rhombohedral TlAcSe₂(101̄0) slab in R3̄m, 13.0 Å thin film
functional: BEEF-vdW
ionisation energy: 4.78 eV

Mn3Co3Si2 in R3m
functional: r2SCAN
electronic DOS in a window of about ±0.2 eV centered on the Fermi energy: 0.252 states/eV per atom
spin polarization P close to the Fermi level: 48.62 %
largest single-site spin moment (m_max): 3.573 μB

tetragonal In₂FeSe₄ in I4̄2m, lithium-on-iron substitution, 1/5 substitution
functional: r2SCAN
substitution energy E_sub: -1.53 eV

rhombohedral ZnAg₂Sr in R3m
functional: r2SCAN+rVV10
electronic DOS in a window of about ±0.2 eV centered on the Fermi energy: 0.412 states/eV per atom
average Fermi velocity: 7.871 10⁵ m/s

rhombohedral TiSi₅C₆ in R3, indium-on-titanium substitution, 1/4 substitution
functional: LDA
total spin moment per cell: 0.963 μB
largest single-site spin moment (m_max): 0.190 μB

monoclinic Ga₄Zn₅Ca₂Sr in C2
functional: WC
remark: doubtful: it includes the strain energy of another functional's geometry
mixing energy relative to SrCa₂Zn₉ and SrCa₂Ga₉ in the R3̄m structure: -35.40 meV atom⁻¹

AlGa3Te10 in P1
functional: r2SCAN+D3(BJ)
E_form: -0.31 eV per atom

trigonal PtSrBa(112̄0) slab in P3m1, 11.0 Å thin film
functional: HSE03
work function φ: 2.44 eV

monoclinic Hg₃ZnCd₆Se₂Te₈ in Pm
functional: PET-MAD-S 1.6 (machine-learned potential)
VRH shear modulus G: 13.59 GPa
VRH-averaged elastic modulus E: 36.67 GPa
highest Γ-point phonon frequency of the simulation cell: 182.0 cm-1
mixing energy relative to Cd₃Hg₂SeTe₄ and Cd₃Zn₂SeTe₄ in the R3m structure: 0.059 meV atom⁻¹
ν (Hill average): 0.349
isotropic aggregate V_P: 3.055 km/s

TiCrN2 in P-3m1, In substituting for Cr (site 2 of 2), 1 in 12
functional: OFR2
remark: not the ground state
electronic DOS in a window of about ±0.4 eV centered on the Fermi energy: 0.328 states/eV per atom
spin polarization P close to the Fermi level: 3.88 %
total spin moment per cell: 28.97 μB
largest single-site spin moment (m_max): 2.814 μB

tetragonal Ti₄LaBa₃O₁₂ in P4/mmm, cesium-on-barium substitution (site 2 of 3), 1/6 substitution
functional: PET-OMAD-S (machine-learned potential)
substitution energy E_sub: 3.00 eV

trigonal Ta₃Ti₃C₄Si₂ in P3̄m1, neutral silicon monovacancy, 48-atom supercell
functional: HSE06
electronic DOS in a window of about ±0.4 eV centered on the Fermi energy: 0.289 states/eV per atom

tetragonal Ni₃Si in I4/mmm, neutral nickel monovacancy (site 3 of 3), 32-atom simulation cell, Ni-rich chemical potentials
functional: PBEsol
E_form: 1.12 eV

monoclinic Cd₃Mg₃S₅Te in Cm, neutral sulfur monovacancy (site 5 of 5), 36-atom supercell
functional: HSE06
computed width of the largest electronic gap close to E_F: 2.454 eV
computed E_gap (HOMO-LUMO): 2.454 eV

tetragonal Fe₄ZrSi₂(001) slab in P4₂/mnm, 7.3 Å thin film
functional: HSE06
electronic DOS in a window of about ±0.2 eV centered on the Fermi energy: 0.435 states/eV per atom
spin polarization P close to the Fermi level: -27.85 %
largest single-site spin moment (m_max): 3.110 μB

monoclinic Cd₂AgCu₃Ge₂S₄Se₄ in C2
functional: PBEsol
E_form: -0.35 eV per atom